crystal & symmetry & system & method & remark & result & experimental value \\
\hline
InGaAl₄Sb₆ & Pm, No. 6 & neutral Al_In, 48-atom cell, from the pure elements & DFT (LDA) & doubtful: it includes the strain energy of another functional's geometry & formation energy -0.1 eV & - \\
stannite-type Cu₂HgGeS₄ & - & Ti_Hg, 1 in 5 & r2SCANh & doubtful & calculated largest gap near E_F 0.675 eV & undoped Cu2HgGeS4 (high-temperature orthorhombic, Pmn21): band gap 1.6 eV \\
FeIr₂ & P2₁/m, No. 11 & neutral Oᵢ, 24-atom cell & HSE12 & - & electronic density of states near the Fermi level (within about 0.4 eV) 0.449 states/eV per atom; spin polarization near E_F -4.82 %; net magnetic moment of the simulation cell (spin only) 1.891 Bohr magnetons; highest spin magnetic moment among all atomic sites 3.618 Bohr magnetons & - \\
MnBSi & P21/m & (010) surface, 5.7 Å film & DFT-PBEsol & - & surface energy 2.7 J m-2 & - \\
Hf₂Co₃Al & P6₃/mmc, No. 194 & (101̄0) slab, 8.7 Å film & hybrid DFT (HSE06) & doubtful: the cells may be in different spin or electronic states, so their differences needn't come from the stated change & net magnetic moment μ 0.5 μB per atom & - \\
Sc₂Ga₃AlN₆ & C2/m, No. 12 & P_N (next to 2 Al, 1 Ga and 3 Sc), 1 in 18 & r2SCAN+SOC & - & substitutional energy 4.0 eV & - \\
ordered Sc₀.₇₅In₀.₂₅N & Pmmn, No. 59 & - & hybrid DFT (HSE06) & - & calculated largest gap near E_F 1.632 eV; calculated gap between the highest occupied and lowest unoccupied levels 1.632 eV & - \\
Pd₄Ag₂Hg & Immm, No. 71 & - & r2SCAN+SOC & - & electronic density of states near the Fermi level (within about 0.4 eV) 0.662 states/eV per atom & - \\
PuNiC₂ & Amm2, No. 38 & (010) slab, 9.0 Å film & rVV10 & - & electronic density of states near the Fermi level (within about 0.2 eV) 1.468 states/eV per atom; spin polarization near E_F 71.72 %; highest spin magnetic moment among all atomic sites 4.828 Bohr magnetons & - \\
ordered ZnS₀.₈₇₅Se₀.₁₂₅ & P4̄m2, No. 115 & - & DFT (r2SCAN) & - & lattice constant a 3.836 Å; cell length c 21.68 Å & - \\
Ru₂CuAl₃ & P4/mmm, No. 123 & - & DFT-PBEsol & - & electronic density of states near the Fermi level (within about 0.4 eV) 0.402 states/eV per atom & - \\
RuAl₈ & I4/mmm, No. 139 & (101) slab, 14.2 Å film & r2SCAN-L & - & workfunction 4.2 eV & - \\
SrNiH₆ & R3̄m, No. 166 & neutral Hᵢ, 32-atom cell & DFT (r2SCAN) & - & maximum displacement of a host atom from its unrelaxed position 0.461 Å & - \\
ordered BeZnS₁.₆Te₀.₄ & Cm, No. 8 & - & hybrid DFT (HSE06) & - & calculated largest gap near E_F 1.913 eV; calculated gap between the highest occupied and lowest unoccupied levels 1.913 eV & - \\
Li₂PdBr₆ & P3̄1m, No. 162 & neutral Br_Li, 27-atom cell, from the pure elements & DFT-PBEsol & doubtful: it includes the strain energy of another functional's geometry & formation energy 4.7 eV & - \\
Ba4Mg2RhCu & P-6m2 & neutral Rh-on-Mg antisite (next to 3 Cu), 32-atom cell, from the pure elements & MACE-MPA-0 (machine-learned potential) & - & formation energy -0.8 eV & - \\